At the HSE06 hybrid DFT level, a (010)-oriented surface of Sr₅CaO₆ (strontium calcium oxide) in C2/m, no. 12 (10.8 Å slab) shows an E_vac − E_CBM of 1.0 eV.